| Compound | Space group | Functional | Density [g/cm³] | Energy above competing phases [meV/atom] | Cohesive energy [eV/atom] | experiment |
|---|---|---|---|---|---|---|
| hexagonal calcium oxide | P6₃/mmc | DFT (r2SCAN) | 3.38 | 29 | 5.65 | CaO (Fm-3m): cohesive energy = 1062.5 kJ/mol (298 K, standard enthalpy of atomisation); CaO (lime, cubic, Fm-3m): density = 3.4 g/cm³ |